HSE06 gives near-interfacial V_O defect containing 2 added H atoms, a-HfO2 on a-SiO2 (at a depth of 0.8 Å in amorphous SiO2 from interface 1) (remark: one site in one model; a nearby site is lower; a lower state of another sort isn't counted; the passivant doesn't stay bonded at the defect; an unsure charge correction; not checked against measurements) a total binding energy with respect to 2 isolated H atoms (positive = stable), Fermi level at the a-HfO2 valence band edge of 9.93 eV.